Te$_{11}$Cl$_{2}$ in No. 5; r2SCAN+D4; computed band gap 0.7 eV
SrCu$_{2}$O$_{2}$ in No. 141; r2SCAN meta-GGA; density 5.61 g/cm³; cohesive energy 4.58 eV/atom [measured: density = 5.54 g/cm³ (single crystal, X-ray density, X-ray diffraction)]
RuOF$_{3}$ in No. 71; r2SCAN+rVV10; energy of formation -1.6 eV per atom
NaCl-type GdO; DFT (PBE); net moment 0.0 μB per atom
Ruddlesden-Popper Sr$_{3}$Co$_{2}$O$_{7}$; r2SCAN+U; density 5.52 g/cm³; energy above competing phases 45 meV/atom; states at Fermi level 0.08 per eV per atom
Bi2Cd3O6 in P-1; r2SCAN meta-GGA; volume 16 Å³ per atom
monoclinic SrNb$_{2}$O$_{6}$; r2SCAN meta-GGA; net moment 0.0 μB per atom
MgTeO3 in R-3; r2SCAN+rVV10; density 4.55 g/cm³; energy above competing phases 25 meV/atom; cohesive energy 4.51 eV/atom
KN$_{3}$ in No. 166; DFT (PBEsol); net moment 0.0 μB per atom
CaNbO$_{3}$ in No. 2; HSE06 hybrid DFT; computed band gap 1.9 eV
Cs3Ru2O8 in R-3m, double counting: following, kelvin: 600; PBEsol+DMFT at 600 K; magnetic ions' share of the states at the poorer edge of the gap by DMFT, taken as 0 if there is no gap or a wide band sets it 0.0 %
AgCu$_{6}$O$_{8}$ in No. 225; r2SCAN meta-GGA; volume 13 Å³ per atom